a-SiO$_{2}$ (4.1 OH/nm²), benzenethiol adsorbed, 1.45 nm² cell by HSE06-D3(BJ)//r²SCAN+rVV10 (remark: not checked against measurements; one patch of a glass that a learned potential made; the slab has a lower form) => molecular adsorption energy (negative if bound) -1.11 eV